Task: estimate the diffusion Monte Carlo on cohesion (with LDA's fixed nodes, against r²SCAN) result for rorisite (CaClF) in P4/nmm.
Answer: diffusion Monte Carlo correction to the cohesive energy -0.06 eV/atom

Task: estimate the DFT-r2SCAN result for the (101) surface of Mg3MoN4 in I-42m.
Answer: E_surf 1.9 J/m²